Simulation summary

gas-phase reaction Co(MeCp)(CO)2 → Co(CO)2 + MeCp / a collision-limit estimate on PBE0-D3(BJ) (remark: not checked against measurements) / log10 of an upper bound on the high-pressure rate constant in s⁻¹ (200 °C): -15.7 / log10 of an upper bound on the high-pressure rate constant in s⁻¹ (300 °C): -9.5 / log10 of an upper bound on the high-pressure rate constant in s⁻¹ (400 °C): -5.2